DFT results

transition-state theory on optB88-vdW//r2SCAN+rVV10 (no better than guessing on published processes) gives the initial uptake of tetrakis(dimethylamido)hafnium after the inhibitor (dimethylamino)trimethylsilane (100 Pa; a full layer wherever it stays) on W(110) (bare) vs. AlN(0001) (top Al atoms: 75% NH<sub>2</sub>, 25% NH<sub>3</sub>) (10 Pa precursor partial pressure) (remark: r2SCAN+rVV10 missed its lab check on sticking probabilities; first steps on ideal surfaces, not a film's selectivity; this approach missed its lab check on selectivity; uptake on W(110) may be too high) a log10 of the relative uptake rate on W(110) versus AlN at 150 °C of -3.9, a log10 of the relative uptake rate on W(110) versus AlN at 250 °C of -3.7 and a log10 of the relative uptake rate on W(110) versus AlN at 350 °C of -3.4.